| formula | system | theory | remark | mean Ti polar displacement ⟨ub⟩ [Å] |
|---|---|---|---|---|
| Ca-substituted BaTiO3 perovskite (1 Ca replacing Ti, 1 O vacancy, 8-f.u. cell) | Pm-symmetry configuration, lowest in energy of those found, stress σ = 0, pseudocubic directions with c ≥ b ≥ a | DFT-LDA | not checked against measurements; functionals give different space groups; includes local shifts around the defects | 0.146 |